PET-OMat-S (machine-learned potential) gives TaNbMn in Imma a lowest zone-center optical phonon frequency (negative if imaginary) of 82.85 1/cm.
PET-OMAD-S (machine-learned potential) predicts that NbAl2C2 in #166 has a lowest zone-center optical phonon frequency (negative if imaginary) of 190.1 1/cm.
HSE06 gives Au5Sn in R32 (+0.75% uniaxial strain along [0001]) a lowest zone-center optical phonon frequency (negative if imaginary) of 36.85 1/cm.
PET-OMAD-S (machine-learned potential) gives Ti2VCN2 in #44 a lowest zone-center optical phonon frequency (negative if imaginary) of 208.1 1/cm.
PET-OMAD-S (machine-learned potential) predicts that RbTlTe in #160 has a lowest zone-center optical phonon frequency (negative if imaginary) of 63.68 1/cm.
r2SCAN gives CaCuPtSi2 in #119 (+2.4% (001) biaxial strain, out-of-plane dimension fixed) a lowest zone-center optical phonon frequency (negative if imaginary) of 75.24 1/cm.
PET-OMat-S (machine-learned potential) gives VRh2Ga in Fm-3m a lowest zone-center optical phonon frequency (negative if imaginary) of 119.4 1/cm.
LDA gives CuSe in Pmmn (on the lattice of CuTe) a lowest zone-center optical phonon frequency (negative if imaginary) of 79.77 1/cm.
HSE06 gives Ni3Pd in #221 (lattice parameters set to Ni3Fe values) a lowest zone-center optical phonon frequency (negative if imaginary) of 180.0 1/cm.
rev-vdW-DF2 gives InOCl in Pmmn a lowest zone-center optical phonon frequency (negative if imaginary) of 75.00 1/cm, a direction-averaged lattice contribution to the thermal conductivity at 300 K of 7.177 W/mK and an average κL at 300 K (isotopically pure) of 7.250 W/mK.
MACE-MPA-0 (machine-learned potential) gives Nb2AuC in #166 (+1.5% (10-10) biaxial strain, out-of-plane dimension fixed) a lowest zone-center optical phonon frequency (negative if imaginary) of 62.97 1/cm.
MACE-MPA-0 (machine-learned potential) predicts that ordered TiPtNiIn0.5Al0.5 in #115 has a lowest zone-center optical phonon frequency (negative if imaginary) of 67.10 1/cm.
r2SCAN predicts that ordered Cd0.75Zn0.25Se0.75Te0.25 in #8 (at 3 GPa) has a lowest zone-center optical phonon frequency (negative if imaginary) of 22.03 1/cm.
r2SCAN predicts that BaPd2Sn2 in #12 (+0.8% uniaxial deformation along [100]) has a lowest zone-center optical phonon frequency (negative if imaginary) of 50.86 1/cm.
SevenNet-0 (machine-learned potential) gives YInV2O8 in I-4 a lowest zone-center optical phonon frequency (negative if imaginary) of 110.3 1/cm.
PBEsol gives Al2BP3 in #119 a lowest zone-center optical phonon frequency (negative if imaginary) of 117.8 1/cm, a direction-averaged lattice contribution to the thermal conductivity at 300 K of 44.89 W/mK, a lattice thermal conductivity perpendicular to the c axis at 300 K of 48.75 W/mK and an average κL at 300 K (isotopically pure) of 45.22 W/mK.
r2SCAN gives BaSrPBr in #160 a lowest zone-center optical phonon frequency (negative if imaginary) of 60.75 1/cm, a direction-averaged lattice contribution to the thermal conductivity at 300 K of 1.630 W/mK, a lattice thermal conductivity perpendicular to the c axis at 300 K of 1.990 W/mK, a lattice thermal conductivity parallel to c (300 K) of 0.909 W/mK and an average κL at 300 K (isotopically pure) of 1.640 W/mK.
HSE06 gives Ni3Si in Pm-3m (+6.75% shear strain between [110] and [001]) a lowest zone-center optical phonon frequency (negative if imaginary) of 167.5 1/cm.
PBEsol gives Cd2HgZnTe4 in Amm2 a lowest zone-center optical phonon frequency (negative if imaginary) of 19.61 1/cm, a direction-averaged lattice contribution to the thermal conductivity at 300 K of 1.981 W/mK and an average κL at 300 K (isotopically pure) of 1.997 W/mK.
HSE06 predicts that Ga4AlAs3N2 in #5 (at 16 GPa) has a lowest zone-center optical phonon frequency (negative if imaginary) of 106.2 1/cm.
HSE06 gives Fe2BiSbO8 in #71 a lowest zone-center optical phonon frequency (negative if imaginary) of 79.48 1/cm.
PBEsol predicts that CdZn3S3Te in P3m1 has a lowest zone-center optical phonon frequency (negative if imaginary) of 37.32 1/cm.
Hartree-Fock predicts that Zn3V2O8 in #2 (at 15 GPa) has a lowest zone-center optical phonon frequency (negative if imaginary) of -54.21 1/cm.
r2SCAN predicts that Ba2Au3Pb in Pmm2 (on the lattice of Ba2Au3Ge) has a lowest zone-center optical phonon frequency (negative if imaginary) of 25.82 1/cm.
PBEsol predicts that K4HClBr2 in #10 (+1.5% (001) biaxial strain) has a lowest zone-center optical phonon frequency (negative if imaginary) of 44.96 1/cm, an orientationally averaged electronic relative permittivity εr,∞ of 2.601 and a polarization-averaged long-wavelength refractive index of 1.613.
HISS predicts that ScGe2 in #63 has a lowest zone-center optical phonon frequency (negative if imaginary) of 89.42 1/cm.
PBEsol predicts that Nb2WMoC4 in Cm has a lowest zone-center optical phonon frequency (negative if imaginary) of 153.7 1/cm, a λ of 0.609 and a mean free path of electrons at 300 K of 3.473 nm.
HSE06 gives Ga5AlP4As2 in P3m1 (+2% uniaxial strain along [11-20]) a lowest zone-center optical phonon frequency (negative if imaginary) of 44.98 1/cm.
PBEsol gives CaPd2Sb in #166 a lowest zone-center optical phonon frequency (negative if imaginary) of 49.62 1/cm, a phonon-limited basal-plane resistivity at 300 K of 21.05 μΩ·cm, a phonon contribution to the c-axis resistivity at 300 K of 94.68 μΩ·cm, a λ of 0.680 and a mean free path of electrons at 300 K of 5.072 nm.
PBEsol gives MgRuGa in #47 (+2.4% (100) biaxial strain, out-of-plane dimension fixed) a lowest zone-center optical phonon frequency (negative if imaginary) of 138.6 1/cm.
EAM (force field) predicts that NiAl2 in #225 has a lowest zone-center optical phonon frequency (negative if imaginary) of 226.8 1/cm.
r2SCAN predicts that ordered Mg0.25Cd0.75S0.75Se0.25 in #156 (at 4 GPa) has a lowest zone-center optical phonon frequency (negative if imaginary) of 27.86 1/cm.